Simulation summary

cadmium iodide, freestanding sheet | mBEEF | ionization potential: 6.94 eV
ZrTeHI [R3m], freestanding sheet, 4 layers | HSE06+D3(BJ) | computed band gap: 0.00 eV
La2AgCu intermetallic [Pmc21], (110) surface plane, 11.0 Å film | DFT-HSE06 | density of states within about 0.2 eV of the Fermi level: 0.716 states/eV per atom
Mg3Ga2GeO8 [Cm], neutral missing O atom (site 8 of 8), 28-atom cell, from the pure elements | SevenNet-0 (machine-learned potential) | formation energy: 5.70 eV